compound & symmetry & case & theory & remark & result \\
\hline
adsorbed Al(CH₃)₃ on the Al/Ni-terminated (110) surface of NiAl at a cyclopentadienyl precoverage of 3.7 nm⁻² & - & A = 1.64 nm² & RPBE//rev-vdW-DF2 & the same calculation in rev-vdW-DF2 missed its lab check on clean surfaces; it may split as it lands & adsorption energy (negative if bound) 0.13 eV \\
Ni(tmeda)Cl2 adsorbed on Ni/Si-terminated NiSi(111) precovered with 2.6 H per nm² & - & 1.54 nm² cell, tmeda: tetramethylethylenediamine & rev-vdW-DF2 & this method missed its lab check on clean surfaces; an adsorbed state may be short-lived & adsorption energy (negative if bound) -1.82 eV \\
surface reaction NH₃_ads + Br_ads → NH₂_ads + HBr_ads on Si-terminated NbSi₂(10-12) & - & - & rev-vdW-DF2 & this method missed its lab check & activation barrier from the separately adsorbed reactants 1.35 eV \\
Al₃Ti & #139 & Ru_Al defect, Al 4d site, D0_22 structure & PBEsol & not checked against measurements & formation energy relative to that of Ru's most stable site (extreme Al-rich limit, where a native defect costs no energy) 2.39 eV; formation energy relative to that of Ru's most stable site (extreme Ti-rich limit, where a native defect costs no energy) 0.00 eV; formation energy relative to that of Ru's most stable site (chemical potentials midway between their two extremes) 1.15 eV \\
gaseous WCl4(NH2) & - & name: amidotetrachlorotungsten & binary-encounter-Bethe (BEB) theory on Hartree-Fock orbitals with an ωB97M-V threshold & not checked against measurements; Hartree-Fock's electronic state may differ from DFT's & total electron-impact ionization cross section at 10 eV 0.100 Å²; total electron-impact ionization cross section at 12 eV 0.266 Å²; total electron-impact ionization cross section at 15 eV 1.91 Å²; total electron-impact ionization cross section at 20 eV 6.26 Å²; total electron-impact ionization cross section at 30 eV 12.3 Å²; total electron-impact ionization cross section at 50 eV 17.2 Å² \\
hydroxyl-terminated α-Al₂O₃(0001) (15.3 μ-OH/nm²) & - & band of the bend of OH bonded to two Al (the 2nd highest in wavenumber of 3 such; 2 modes per cell) at the reacting site before the step O-H* + SiCl4 → O-SiCl3* + HCl, simulation cell of 1.4 nm² & r²SCAN+rVV10 & such values missed their lab check in r2SCAN+rVV10; less sure, as it couples to atoms that were held & harmonic wavenumber (intensity-weighted mean) 807 cm-1; harmonic wavenumber with D in place of H 637 cm-1 \\
the product complex of the gas-phase ligand exchange TaF5 + Si2H6 → TaHF4 + SiH3SiH2F & - & singlet & ωB97X-D3(BJ) & - & Ta-F distance (bond that the reaction breaks) 2.29 Å; Ta-F Mayer bond order (bond that the reaction breaks) 0.23; Si-H distance (bond that the reaction breaks) 2.57 Å; Si-H Mayer bond order (bond that the reaction breaks) 0.03; Ta-H distance (bond that the reaction forms) 1.78 Å; Ta-H Mayer bond order (bond that the reaction forms) 0.92 \\
gas-phase reaction Mg(mmp)2 → Mg(mmp) + mmp & - & mmp: 1-methoxy-2-methyl-2-propoxo & a collision-limit estimate on ωB97M-V//PBE0-D3(BJ) & not checked against measurements & log10 of an upper bound on the high-pressure rate constant in s⁻¹ (200 °C) -33.4; log10 of an upper bound on the high-pressure rate constant in s⁻¹ (300 °C) -23.8; log10 of an upper bound on the high-pressure rate constant in s⁻¹ (400 °C) -17.1 \\
single gas-phase pair of neutral Sc and Kr atoms & - & zero of energy at infinitely separated atoms, lowest electronic state obtained & scalar-relativistic Hartree-Fock & not checked against measurements & interaction energy (0.6 Å apart) 769.7 eV; interaction energy (0.7 Å apart) 483.6 eV; interaction energy (0.8 Å apart) 317.6 eV; interaction energy (0.9 Å apart) 210.1 eV; interaction energy (1 Å apart) 139.4 eV; interaction energy (1.1 Å apart) 96.36 eV \\
RuCp2 adsorbed on bare In0.5Ga0.5As(110) & - & undissociated, 0.69 molecules/nm² & HSE06-D3//r²SCAN+rVV10 & the same calculation in r2SCAN+rVV10 missed its lab check; the alloy is an ordered stand-in & adsorption energy (negative if bound) -0.93 eV \\
MoSi₂ & #139 & freestanding (101) thin film (t = 0.59 nm), atomic layers: 6, termination: Si on Mo (both surfaces), as-cut outer layer spacing: 0.99 Å & PBEsol on rescaled r²SCAN geometries & this method missed its lab check on elements' work functions & work function 4.99 eV \\
Ir(111)-(2×2)-O (θ = 1/4, fcc sites) & - & F atom (bonded to C, and to Ir of the surface) of intact adsorbed hexafluorobutadiene, adsorbate coverage of 0.98 per nm² & RPBE ΔSCF on r²SCAN+rVV10 geometries & its lab check passed, but had no case like this; at best metastable, as a reacted form is lower; a bond of the surface opens & core-level F 1s binding energy (from the Fermi level, calibrated to one measured line) 684.85 eV \\
a free-standing (011) film of 2 cation layers cut from polar orthorhombic (Pmn21) HfO2 & - & indexed on a 3.4 × 5.1 × 3.8 Å cell, bare, faces named by its polarization as cut & r²SCAN+rVV10 & not checked against measurements; the film left that phase as it relaxed, and what it became depends on the search & mean bond length in cation layer 1 (counted from the polarization's positive face) 2.107 Å; mean bond length in cation layer 2 (counted from the polarization's positive face) 2.107 Å \\
bare (001) face of TiSi₂ in the C54 structure (Strukturbericht notation) & - & inhibitor layer of butanal (bound by butanal → C4H7O* + H*), supercell area of 1.57 nm² & RPBE//r²SCAN+rVV10 & r2SCAN+rVV10 missed its lab check on layers' densities and losses; the slab has a lower form & reaction energy per added molecule (from 1.3 to 1.9 per nm²) -0.14 eV; reaction energy per added molecule (from 1.9 to 2.6 per nm²) 0.21 eV; reaction energy per added molecule (from 2.6 to 3.2 per nm²) 0.02 eV; reaction energy per added molecule (from 3.2 to 3.8 per nm²) 1.00 eV; reaction energy per added molecule (from 3.8 to 4.5 per nm²) 1.46 eV \\
Si monomer on the bare TiN(111) surface with Ti termination & - & - & transition-state theory on RPBE with rev-vdW-DF2's prefactor & the same calculation in r2SCAN+rVV10 missed its lab check on barriers; the program warned about an electronic state; the slab's magnetism may be an artefact & rate per path of hopping in the easiest direction (25 °C) 2.2e+08 s⁻¹; rate per path of hopping in the easiest direction (100 °C) 1.6e+09 s⁻¹; rate per path of hopping in the easiest direction (250 °C) 1.5e+10 s⁻¹; rate per path of hopping in the easiest direction (400 °C) 5.4e+10 s⁻¹ \\
TaN & P-6m2 & free-standing 1.78 nm thick (10-10) film, 14 atomic layers, unlike faces with the top one Ta-terminated, 300 K, current along [0001] & RPBE on rescaled r²SCAN geometries & not checked against measurements & ballistic conductance per width (Fermi level shifted by -0.2 eV) 9.00 G₀/nm; ballistic conductance per width (Fermi level shifted by -0.1 eV) 8.82 G₀/nm; ballistic conductance per width (Fermi level shifted by +0.1 eV) 5.25 G₀/nm; ballistic conductance per width (Fermi level shifted by +0.2 eV) 4.24 G₀/nm \\
aqueous conversion of [Cu(C6H6O7)(H2O)3] (octahedral, doublet, ligand bound by 1 alcohol OH and 2 carboxyl O, protonated at carboxyl O and coordinated alcohol O) to [Cu(C6H6O7)(H2O)2] (square pyramidal, doublet, ligand bound by 1 alcohol OH and 2 carboxyl O, protonated at carboxyl O and coordinated alcohol O) & - & balanced by liquid water; ligand, in any protonation state: citrate & PBE0-D3(BJ)/SMD//B3LYP-D4 with no outer waters & not checked against measurements & standard Gibbs energy change at 25 °C -5.8 kJ/mol \\
OH/NH-covered β-Si₃N₄(0001), with 6.0 OH nm⁻² and 6.0 NH nm⁻² & - & reaction N-H* + RuCp2 → N-Ru(C5H5)* + CpH (RuCp2 = bis(cyclopentadienyl)ruthenium), supercell area of 1.50 nm² & r²SCAN+rVV10 & not checked against measurements; a structure isn't fully relaxed; the slab has a lower form & reaction energy (from the separated reactants to the adsorbed products) 1.87 eV; reaction energy (from the separated reactants to the separated products) 2.21 eV; desorption energy of the gaseous product 0.34 eV \\
thermal atomic layer deposition of PtSi from sequential Pt(CH₂CHCH₂)₂ and Si₃H₈ pulses on the silicon-terminated PtSi(011) surface (lattice parameters b < a < c) & - & doses: 10 Pa for 2 s then 100 Pa for 10 s, with 5 s purges & a mean-field microkinetic model on optB88-vdW//rev-vdW-DF2 (worse than guessing on published processes) & this model missed its lab check; growth from the precursor alone may be false; the model has no sink for the precursor's carbon, so any that stays limits growth; saturation is unsure, as dense layers rebuild the surface; self-limited growth & net Pt growth per cycle (100 °C) 1.9 atoms/nm²; net Si growth per cycle (100 °C) 1.7 atoms/nm² \\
Al3Sc & Pm-3m & Mo on Al's site & LAK + defect scattering theory & not checked against measurements & residual resistivity in the dilute limit 27.1 μΩ cm per at.% \\
transition state of the second step of aqueous silicon–nitrogen bond cleavage by H₂PO₄⁻ in the silicon nitride model compound Si(NH₂)₃–N(SiH₃)₂ & - & 3 further explicit waters, etchant at 1 mol/L, associative path; at this point: H transfer & ωB97M-V/SMD//B3LYP-D4 & - & Si-N Wiberg bond order (bond to the leaving group) 0.46; intrinsic atomic orbital charge on the central Si 1.70 e; intrinsic atomic orbital charge on the leaving N -1.21 e \\
a-InGaZnO (In:Ga:Zn = 2:1:1) & - & O atom (bonded to 3 In and 1 Zn at 1.97 to 2.27 Å), defect-free, melt-quenched sample 5 & r²SCAN & such values missed their lab check; a learned potential made the glass & quadrupole coupling C_Q of ¹⁷O -2.33 MHz; field-gradient asymmetry η 0.46 \\
the reaction Mo((CH3)3CN)2(N(CH3)2)2* → Mo((CH3)3CN)2(N(CH3)2)* + N(CH3)2* on Mo(110) precovered with 4.6 H per nm² & - & 1.75 nm² cell & optB88-vdW//rev-vdW-DF2 & the same calculation in rev-vdW-DF2 missed its lab check on clean surfaces' barriers & activation barrier from the adsorbed reactant 0.65 eV; energy of the transition state relative to the gas-phase reactant -3.96 eV; energy of the transition state less that on the clean surface, both relative to the gas 0.05 eV \\
h-BN-like Al₀.₆₇Sc₀.₃₃N with 8.33% Gd substitution on the cation sublattice, layers constrained to be planar & - & σ = 0, single SQS configuration, Al₂₈Sc₁₆Gd₄N₄₈ & HSE06 on r²SCAN+rVV10 geometries & this method missed its lab check; 4f levels left out & calculated band gap (counting any defect levels) 2.2 eV \\